Simulation summary

| Crystal | Case | Method | Remark | Energy barrier to reaction [eV] |
|---|---|---|---|---|
| SiOCH, modeled as methylated amorphous SiO2 with 2.8 Si-CH3 and 1.4 OH per nm² | reaction C2H3O2* + H* → AcOH at a full inhibitor layer of acetic acid (bound by AcOH + OH* → C2H3O2* + H2O; 0.7 per nm²), 1.45 nm² cell | ωB97M-V//r2SCAN+rVV10 | r2SCAN+rVV10 missed its lab check on layers' densities and losses; a lower path may exist; one patch of a glass that a learned potential made; the products lie above the transition state; the saddle may be that of another motion; the slab may have a lower form | 0.89 |